DFT results

a-InGaZnO<sub>4</sub>, In atom (neighbours O at 2.04, 2.14, 2.17 and 2.51 Å; H at 1.72 Å; nearest metal Zn at 3.09 Å; 1.72 Å from the defect) at an O vacancy holding one H (charge -1; as H on metal; the missing O was bonded to 2 In and 1 Zn; nearest metals In at 1.9 Å, Zn at 2.2 Å, In at 2.2 Å, Ga at 3.3 Å and Ga at 3.6 Å) | HSE06 on r2SCAN geometries (remark: such values missed their lab check, which had only other elements; a learned potential made the glass; it may ionize in a larger cell; metals trap two of the electrons, and in HSE06 such forms are almost never as stable as charge +1; includes a lasting rearrangement of the glass) | ¹¹⁵In NQCC (C_Q) -360 MHz | asymmetry η<sub>Q</sub> of the quadrupole coupling tensor 0.70